Simulation summary

4H-silicon carbide, pair made of a S-for-C substitution and a B-for-C substitution, 4H structure, net charge 0, near-Cs geometry, strictly C1; r2SCAN meta-GGA; mean distance from B to 4 Si neighbours (for the defect's B): 1.901 Å; net spin moment: 1 μB